Within HSE06//r²SCAN+rVV10, the removal of one surface atom as CF(g) on diamond(111), with one H on each top C atom, after adsorbing 1.1 HF per nm² (0.88 nm² cell) (remark: not checked against measurements; a rebuilt layer, which a real surface needn't reach; an upper bound; this coverage is unstable against its neighbours, or a lower structure was missed) is found to have an energy required for removal at the least strongly held site found, any ligands being taken from the surface of 8.87 eV. Within r²SCAN+rVV10, the removal of one surface atom as HfF(g) on initially unpassivated HfN(100) with fluorine adsorbed to an areal density of 1.2 atoms/nm² (0.81 nm² cell) (remark: not checked against measurements; an upper bound) is found to have an energy required for removal at the least strongly held site found, any ligands being taken from the surface of 8.13 eV. The removal of one surface atom as SiH4(g) on initially bare 4H-SiC(11-20), after adsorbing 22.4 H per nm² (1.07 nm² cell) was studied in rev-vdW-DF2//r²SCAN+rVV10 (remark: not checked against measurements; a rebuilt layer, which a real surface needn't reach; an upper bound), where its energy required for removal at the least strongly held site found, any ligands being taken from the surface equals 4.04 eV. Within RPBE//r²SCAN+rVV10, the removal of one surface atom as SiF(g) on Si0.5Ge0.5(100)-(2×1), with one H on each dimer atom, after replacing 0.8 H per nm² by F (1.23 nm² cell) (remark: not checked against measurements; an upper bound; one random arrangement of the alloy) is found to have an energy required for removal at the least strongly held site found, any ligands being taken from the surface of 4.57 eV. Within rev-vdW-DF2//r²SCAN+rVV10, the removal of one surface atom as GeH4(g) on Ge(111), with one H on each top Ge atom, after adsorbing 6.4 H per nm² (1.25 nm² cell) (remark: not checked against measurements; a rebuilt layer, which a real surface needn't reach; an upper bound) is found to have an energy required for removal at the least strongly held site found, any ligands being taken from the surface of 0.65 eV. Within rev-vdW-DF2//r²SCAN+rVV10, the removal of one surface atom as SiI(g) on originally adsorbate-free Si(111) in the (2×2) adatom/rest-atom reconstruction, with 3.9 I nm⁻² added by adsorption (1.53 nm² cell) (remark: not checked against measurements; a rebuilt layer, which a real surface needn't reach; an upper bound) is found to have an energy required for removal at the least strongly held site found, any ligands being taken from the surface of 4.68 eV. The removal of one surface atom as AlCl3(g) on Cl-substituted α-Al2O3(1-102) (initially bare, 6.6 O replaced per nm², 2 Cl per replaced O) (1.22 nm² cell) was studied in RPBE//r²SCAN+rVV10 (remark: not checked against measurements; a rebuilt layer, which a real surface needn't reach; an upper bound), where its energy required for removal at the least strongly held site found, any ligands being taken from the surface equals 0.35 eV. Within RPBE//r²SCAN+rVV10, the removal of one surface atom as NbBr3(g) on initially clean Nb(110) after adsorption of 6.5 Br atoms per nm² (0.92 nm² cell) (remark: not checked against measurements; an upper bound) is found to have an energy required for removal at the least strongly held site found, any ligands being taken from the surface of 6.21 eV. The removal of one surface atom as RhCl3(g) on initially bare Rh(111), after adsorbing 12.1 Cl per nm² (0.75 nm² cell) was studied in r²SCAN+rVV10 (remark: not checked against measurements; a rebuilt layer, which a real surface needn't reach; an upper bound; r2SCAN+rVV10's magnetism here may be an artefact), where its energy required for removal at the least strongly held site found, any ligands being taken from the surface equals 2.84 eV. The removal of one surface atom as MoBr4(g) on initially bare Mo(211), after adsorbing 12.4 Br per nm² (0.97 nm² cell) was studied in r²SCAN+rVV10 (remark: not checked against measurements; a rebuilt layer, which a real surface needn't reach; an upper bound; r2SCAN+rVV10's magnetism here may be an artefact), where its energy required for removal at the least strongly held site found, any ligands being taken from the surface equals -0.26 eV. The removal of one surface atom as LaF3(g) on bare hexagonal La2O3(0001) after exchange of 7.5 O/nm², each for 2 F (1.20 nm² cell) was studied in HSE06//r²SCAN+rVV10 (remark: not checked against measurements; a rebuilt layer, which a real surface needn't reach; an upper bound), where its energy required for removal at the least strongly held site found, any ligands being taken from the surface equals 7.04 eV. Within RPBE//r²SCAN+rVV10, the removal of one surface atom as ZrCl3(g) on initially unpassivated ZrN(100) with chlorine adsorbed to an areal density of 14.3 atoms/nm² (0.84 nm² cell) (remark: not checked against measurements; a rebuilt layer, which a real surface needn't reach; an upper bound; its electronic state is in doubt; the slab may be too thin; this coverage is unstable against its neighbours, or a lower structure was missed) is found to have an energy required for removal at the least strongly held site found, any ligands being taken from the surface of 0.99 eV. Within RPBE//r²SCAN+rVV10, the removal of one surface atom as ZrF4(g) on hydroxylated monoclinic ZrO2(001) with a bridging OH coverage of 7.5 per nm², in which 7.5 OH per nm² have been replaced by F (1.07 nm² cell) (remark: not checked against measurements; an upper bound) is found to have an energy required for removal at the least strongly held site found, any ligands being taken from the surface of 3.18 eV. Within rev-vdW-DF2//r²SCAN+rVV10, the removal of one surface atom as GaH3(g) on initially bare GaAs(110), after adsorbing 3.0 H per nm² (1.35 nm² cell) (remark: not checked against measurements; an upper bound) is found to have an energy required for removal at the least strongly held site found, any ligands being taken from the surface of 3.36 eV. The removal of one surface atom as Ir(g) on initially bare Ir(111), after adsorbing 5.2 O per nm² (0.76 nm² cell) was studied in rev-vdW-DF2//r²SCAN+rVV10 (remark: not checked against measurements; an upper bound), where its energy required for removal at the least strongly held site found, any ligands being taken from the surface equals 8.63 eV. The removal of one surface atom as WO2Cl2(g) on tungsten (110) surface with a half-monolayer (2×1) oxygen overlayer in threefold hollow sites, after adsorption of 10.6 chlorine atoms per square nanometer (1.13 nm² cell) was studied in rev-vdW-DF2//r²SCAN+rVV10 (remark: not checked against measurements; a rebuilt layer, which a real surface needn't reach; an upper bound), where its energy required for removal at the least strongly held site found, any ligands being taken from the surface equals 1.85 eV. The removal of one surface atom as SnF4(g) on clean rutile SnO2(110) surface after O → 2 F exchange at 2.3 O sites per nm² (1.29 nm² cell) was studied in rev-vdW-DF2//r²SCAN+rVV10 (remark: not checked against measurements; an upper bound; sensitive to the slab's thickness), where its energy required for removal at the least strongly held site found, any ligands being taken from the surface equals 5.64 eV. The removal of one surface atom as Ru(g) on initially bare Ru(10-10), after adsorbing 1.1 Br per nm² (0.92 nm² cell) was studied in rev-vdW-DF2//r²SCAN+rVV10 (remark: not checked against measurements; an upper bound; its electronic state is in doubt; r2SCAN+rVV10's magnetism here may be an artefact), where its energy required for removal at the least strongly held site found, any ligands being taken from the surface equals 8.35 eV. Within rev-vdW-DF2//r²SCAN+rVV10, the removal of one surface atom as HfCl4(g) on initially bare HfO2(-111) (monoclinic phase) + 10.7 HCl/nm² adsorbed (1.31 nm² cell) (remark: not checked against measurements; a rebuilt layer, which a real surface needn't reach; an upper bound) is found to have an energy required for removal at the least strongly held site found, any ligands being taken from the surface of 1.29 eV. Within RPBE//r²SCAN+rVV10, the removal of one surface atom as AuCl(g) on initially clean Au(100) after adsorption of 8.9 Cl atoms per nm² (1.34 nm² cell) (remark: not checked against measurements; a rebuilt layer, which a real surface needn't reach; an upper bound) is found to have an energy required for removal at the least strongly held site found, any ligands being taken from the surface of 0.51 eV. The removal of one surface atom as PF3(g) on initially unpassivated InP(110) with fluorine adsorbed to an areal density of 20.4 atoms/nm² (1.47 nm² cell) was studied in rev-vdW-DF2//r²SCAN+rVV10 (remark: not checked against measurements; a rebuilt layer, which a real surface needn't reach; an upper bound), where its energy required for removal at the least strongly held site found, any ligands being taken from the surface equals 0.20 eV. The removal of one surface atom as InCl3(g) on initially bare amorphous InGaZnO4, after adsorbing 7.7 HCl per nm² (1.16 nm² cell) was studied in rev-vdW-DF2//r²SCAN+rVV10 (remark: not checked against measurements; a rebuilt layer, which a real surface needn't reach; an upper bound; one patch of a glass that a learned potential made), where its energy required for removal at the least strongly held site found, any ligands being taken from the surface equals 3.80 eV. The removal of one surface atom as NH3(g) on OH/H2O-terminated GaN(0001) (3:1, one ligand on every top Ga) after HF adsorption at 5.7 nm⁻² (1.05 nm² cell) was studied in rev-vdW-DF2//r²SCAN+rVV10 (remark: not checked against measurements; a rebuilt layer, which a real surface needn't reach; an upper bound; the polar slab has an unscreened field; the starting surface has a lower form), where its energy required for removal at the least strongly held site found, any ligands being taken from the surface equals 1.25 eV. The removal of one surface atom as Ni(g) on initially bare NiSi(010) surface (Pnma, shortest axis b) at an adsorbed N coverage of 14.2 nm⁻² (1.13 nm² cell) was studied in RPBE//r²SCAN+rVV10 (remark: not checked against measurements; a rebuilt layer, which a real surface needn't reach; an upper bound; the starting surface has a lower form), where its energy required for removal at the least strongly held site found, any ligands being taken from the surface equals 4.15 eV. Within r²SCAN+rVV10, the removal of one surface atom as Ag(g) on initially clean Ag(111) after adsorption of 20.8 F atoms per nm² (0.86 nm² cell) (remark: not checked against measurements; a rebuilt layer, which a real surface needn't reach; an upper bound) is found to have an energy required for removal at the least strongly held site found, any ligands being taken from the surface of 3.65 eV. The removal of one surface atom as NO(g) on initially bare c-TaN(100), with 5.2 N per nm² each exchanged for 2 O (0.77 nm² cell) was studied in RPBE//r²SCAN+rVV10 (remark: not checked against measurements; a rebuilt layer, which a real surface needn't reach; an upper bound; r2SCAN+rVV10's magnetism here may be an artefact; the slab may be too thin; the starting surface has a lower form), where its energy required for removal at the least strongly held site found, any ligands being taken from the surface equals 7.21 eV. Within rev-vdW-DF2//r²SCAN+rVV10, the removal of one surface atom as NH3(g) on AlN(10-10) with one OH on each top Al and one H on each top N, after adsorption of 6.5 HCl per nm² (0.93 nm² cell) (remark: not checked against measurements; a rebuilt layer, which a real surface needn't reach; an upper bound; the starting surface has a lower form) is found to have an energy required for removal at the least strongly held site found, any ligands being taken from the surface of 0.65 eV. The removal of one surface atom as TiCl4(g) on TiO2-terminated tetragonal SrTiO3(001), initially clean, with 14.9 HCl nm⁻² adsorbed (1.21 nm² cell) was studied in rev-vdW-DF2//r²SCAN+rVV10 (remark: not checked against measurements; a rebuilt layer, which a real surface needn't reach; an upper bound), where its energy required for removal at the least strongly held site found, any ligands being taken from the surface equals 2.06 eV. Within HSE06//r²SCAN+rVV10, the removal of one surface atom as H2O(g) on amorphous Ta2O5 with OH (rearranged, 6.3 HCl adsorbed per nm²) (1.27 nm² cell) (remark: not checked against measurements; a rebuilt layer, which a real surface needn't reach; an upper bound; one patch of a glass that a learned potential made; the starting surface has a lower form) is found to have an energy required for removal at the least strongly held site found, any ligands being taken from the surface of 0.53 eV. The removal of one surface atom as GaBr3(g) on rearranged form of bare β-Ga2O3(010), after adsorbing 7.3 HBr per nm² (1.37 nm² cell) was studied in r²SCAN+rVV10 (remark: not checked against measurements; a rebuilt layer, which a real surface needn't reach; an upper bound), where its energy required for removal at the least strongly held site found, any ligands being taken from the surface equals 1.53 eV. The removal of one surface atom as SiCl4(g) on amorphous SiO2 with OH (rearranged, 5.5 HCl adsorbed per nm²) (1.45 nm² cell) was studied in RPBE//r²SCAN+rVV10 (remark: not checked against measurements; a rebuilt layer, which a real surface needn't reach; an upper bound; one patch of a glass that a learned potential made), where its energy required for removal at the least strongly held site found, any ligands being taken from the surface equals 0.36 eV. The removal of one surface atom as Pd(g) on initially bare Pd(111), after adsorbing 1.3 F per nm² (0.79 nm² cell) was studied in r²SCAN+rVV10 (remark: not checked against measurements; an upper bound; its electronic state is in doubt; r2SCAN+rVV10's magnetism here may be an artefact), where its energy required for removal at the least strongly held site found, any ligands being taken from the surface equals 5.27 eV.